Simulation summary

pyridine adsorbed on fluorinated α-Al2O3(0001), with 15.3 bridging F per nm², coverage 0.73 per nm², intact by r2SCAN+rVV10 => energy cost of deforming the surface to its adsorbed geometry 0.01 eV, adsorbate strain energy (distortion/interaction analysis) 0.00 eV, interaction term of the adsorption energy, with adsorbate and surface in their deformed geometries -0.40 eV, nonlocal correlation contribution to the adsorption energy (dispersion) -0.28 eV
Hf(NEt2)4 adsorbed on hydroxylated monoclinic HfO2(-111), with 2.3 terminal OH and 2.3 bridging OH per nm², molecularly adsorbed at 0.57 per nm² by r2SCAN+rVV10 (remark: at best metastable, as a reacted form is lower in r2SCAN+rVV10) => energy cost of deforming the surface to its adsorbed geometry 0.42 eV, adsorbate strain energy (distortion/interaction analysis) 0.85 eV, interaction term of the adsorption energy, with adsorbate and surface in their deformed geometries -2.99 eV, nonlocal correlation contribution to the adsorption energy (dispersion) -1.18 eV